Computed values

At the SevenNet-0 (machine-learned potential) level, the Ge<sub>In</sub> defect (site 4 of 4) in orthorhombic In<sub>6</sub>NP<sub>5</sub> (space group #25) (1 in every 12 substituted) shows a substitution energy E<sub>sub</sub> of 0.30 eV.
At the rev-vdW-DF2 level, Cd substituting for Sn in IrSn (space group P-3m1) (1 in 18) shows a density of states within about 0.4 eV of the Fermi energy of 0.462 states/eV per atom.
At the PBEsol level, orthorhombic FrNa<sub>2</sub>P (space group #59) shows a K<sub>0</sub> of 16 GPa.
According to r2SCAN, a (100)-oriented monoclinic FeNi<sub>4</sub>Al surface (space group #12) (7.6 Å thick) has a magnetization M of 0.82 μ_B/atom.